With r2SCAN, we obtain for an O atom (bonded to 2 Ga and 1 Zn; 3.78 Å from the defect) at interstitial H (charge -1; as a hydroxyl; nearest metals Zn at 2.4 Å, Zn at 2.5 Å, In at 2.6 Å, In at 2.8 Å and In at 3.0 Å) in non-crystalline In–Ga–Zn oxide with [In]:[Ga]:[Zn] = 2:1:1 (remark: not checked against measurements; a learned potential made the glass; metals trap two of the electrons, and in HSE06 such forms are almost never as stable as charge +1; without the cell's charged background, about 0.2 eV higher per unit of positive charge; with the core hole its sign may differ) an initial-state chemical shift of the O 1s binding energy from its mean in the defect-free film of 0.04 eV and a change in the atom's initial-state O 1s binding energy on introducing the defect of -0.04 eV.